Computed values

Q: What does RPBE give for a single Ni adatom at a close-packed step of Au(100)?
A: The relative energy of the lower-edge step site (terrace = 0) is -0.130 eV.

Q: What does PBEsol give for one Ta adatom at the triangular-microfaceted B step of the Pt(111) surface (remark: the adatom is metastable, as it's lower once it enters or rearranges the surface)?
A: The relative energy of the lower-edge step site (terrace = 0) is -1.414 eV.